Computed values

According to DFT-PBEsol, Pb2SeS (P4/mmm, tetragonal) ((1,1) superlattice) has a volume of 27 Å^3/atom.